{"formula": "H-covered Si(001)-2×1, strained by −3.0% in its plane", "case": "neutral In atom on Si's site, 2.22 nm² cell", "xc": "r²SCAN+rVV10", "mean length of the In atom's bonds to the host (in the sixth atomic layer) [Å]": 2.50, "mean length of the In atom's bonds to the host (in the ninth atomic layer) [Å]": 2.50, "mean length of the In atom's bonds to the host (in the top atomic layer, without that site's H) [Å]": 2.53}